the aqueous equilibrium [Y(C4H4O6)(H2O)5]⁺ + H2O ⇌ [Y(C4H3O6)(H2O)6] + H⁺, ligand, in any protonation state: L-tartrate by LC-ωPBE-D3(BJ)/SMD//B3LYP-D4 with no outer waters and a literature proton hydration energy (remark: the same calculation in ωB97M-V/SMD missed its lab check; the method's mean absolute error on like measurements is 4.1 log units) => acid dissociation exponent at 25 °C 14.2